First-principles data

compound  theory  remark  work of separation W_sep [J/m^2]
TaP (103) [I41md]/HfS3 (001) [P21/m] junction  r2SCAN+rVV10  this method failed a lab check: work of separation  0.44